crystal  symmetry  case  theory  result
MgGaAlSe4  I-4  -  r2SCAN+rVV10  mean on-site interatomic force constant (IFC) for Mg 96 N/m; mean on-site interatomic force constant (IFC) for Ga 161 N/m; mean on-site interatomic force constant (IFC) for Al 177 N/m; mean on-site interatomic force constant (IFC) for Se 132 N/m
NaNb3O8  Pmmn  -  r2SCAN meta-GGA  specific isochoric heat capacity c_v at T = 298 K 0.528 kJ/(kg K)
LiZnPS4  I-4  calculated at 300 K  r2SCAN meta-GGA  median mean free path Λ of thermal energy carriers 59 nm; median velocity of the phonons responsible for heat conduction 2.5 km/s; median τ_ph (heat carriers) 21 ps
Sr2NBr  R-3m  electrons  HSE06+SOC  Seebeck coefficient (1e+18 cm⁻³ doping, 600 K) -602 uV/K; Seebeck coefficient (1e+19 cm⁻³ doping, 600 K) -406 uV/K; Seebeck coefficient (1e+20 cm⁻³ doping, 600 K) -222 uV/K; Seebeck coefficient (1e+21 cm⁻³ doping, 600 K) -78 uV/K